formula, symmetry, case, method, result, measured
tetragonal ordered Cd₀.₅Hg₀.₅Te, #115, -, GGA-PBE, a-axis lattice constant 4.707 Å; unit cell dimension c 6.631 Å, -
trigonal C2 Nb1 Si1, #156, "nitrogen incorporated on the carbon sublattice (next to 3 Nb and 1 Si), 6.25% N-doped", r²SCAN, a-axis lattice constant 3.210 Å; unit cell dimension c 10.94 Å; average bond length at the dopant site (4 nearest neighbors) 2.006 Å; volumetric strain based on volume per atom -0.740 %, -
cubic B6 Ca1, #221, "sodium incorporated on the calcium sublattice, on 1 of 4 sublattice sites", r²SCAN, a-axis lattice constant 4.140 Å; average bond length at the dopant site (24 nearest neighbors) 3.043 Å; volumetric strain based on volume per atom 0.108 %, -
monoclinic ordered Si₀.₅Ge₀.₁₂₅Sn₀.₃₇₅, #6, -, GGA-PBE, a-axis lattice constant 7.294 Å; b-axis length 4.199 Å; unit cell dimension c 7.305 Å; D_calc 4.278 g cm⁻³; mean NN distance 2.501 Å; mean Ge–neighbor distance (4 nearest neighbors) 2.567 Å, -
monoclinic Nb1 P2, #12, -, GGA-PBEsol, a-axis lattice constant 8.818 Å; b-axis length 3.241 Å; unit cell dimension c 7.487 Å; D_calc 5.495 g cm⁻³; mean NN distance 2.447 Å; angle β between the conventional lattice vectors a and c 119.0 °, density 5.392 g/cm³ (X-ray)
monoclinic Bi1 Sb1, #10, -, GGA-PBEsol, a-axis lattice constant 4.574 Å; b-axis length 13.30 Å; unit cell dimension c 6.417 Å; D_calc 8.458 g cm⁻³; mean NN distance 2.972 Å; angle β between the conventional lattice vectors a and c 93.54 °, "Bi1 Sb1 (R-3m): density 8.392 g/cm³ (284.15 K, specific gravity of Bi-Sb alloy)"
trigonal Nb1 S4 Sn1, #156, "vanadium incorporated on the niobium sublattice, on 1 of 4 sublattice sites", rev-vdW-DF2, a-axis lattice constant 3.528 Å; unit cell dimension c 11.78 Å; average bond length at the dopant site (6 nearest neighbors) 2.461 Å; volumetric strain based on volume per atom -0.250 %, -
WMo7N8, P-6m2, "B substituting for N (site 4 of 4), 3.12% B", GGA-PBEsol, a-axis lattice constant 2.838 Å; unit cell dimension c 22.65 Å; average bond length at the dopant site (6 nearest neighbors) 2.177 Å; volumetric strain based on volume per atom 0.347 %, -